Simulation summary

Formula, Space group, Method, Ionisation energy by HSE06 at the most stable face [eV], Electron affinity by HSE06 [eV]
(001)-oriented Ba₂ScO₃I surface, No. 129, "HSE06, with the vacuum from r2SCAN+rVV10", 7.15, 2.82
(010)-oriented ordered K₀.₅Na₂.₅P surface, No. 71, "HSE06, with the vacuum from r2SCAN+rVV10", 2.75, 2.25
(0001)-oriented TlAs₄O₆I surface, No. 191, "HSE06, with the vacuum from r2SCAN+rVV10", 6.51, 2.84
(010)-oriented GaAlS₃ surface, No. 9, "HSE06, with the vacuum from r2SCAN+rVV10", 6.71, 3.25
(100)-oriented β-cadmium indium selenide surface, No. 82, "HSE06, with the vacuum from r2SCAN+rVV10", 7.00, 5.14
(100)-oriented SrCdSnS₄ surface, No. 82, "HSE06, with the vacuum from r2SCAN+rVV10", 6.90, 4.30
(112̄0)-oriented RbSb₄O₆I surface, No. 191, "HSE06, with the vacuum from r2SCAN+rVV10", 5.41, 2.15
(100)-oriented defect chalcopyrite magnesium gallium selenide surface, -, "HSE06, with the vacuum from r2SCAN+rVV10", 7.28, 4.31